Simulation summary

crystal, symmetry, case, functional, result, experiment
Ti2VCN2, P3m1, -, GGA-PBEsol, DOS near E_F (about ±0.2 eV) 0.463 states/eV per atom, -
W4TaN5, I4/m, at 3 GPa, GGA-PBE, DOS near E_F (about ±0.2 eV) 0.405 states/eV per atom, -
iron palladium (FePd), No. 166, -, DFT-LDA, DOS near E_F (about ±0.2 eV) 0.950 states/eV per atom; mean magnitude of the group velocity on the Fermi surface 3.599 10⁵ m/s; spin polarization P close to the Fermi level -68.64 %; highest spin moment of any atom 2.836 μB, "FePd (CuAu (L1_0) type, ordered, P4/mmm): ordered moment = 2.9 μB (for Fe, extrapolated to 0 K, neutron diffraction and magnetization)"
Ti2NiSi6, No. 71, at the lattice parameters of Co2NiSi6, GGA-PBEsol, DOS near E_F (about ±0.2 eV) 0.460 states/eV per atom, -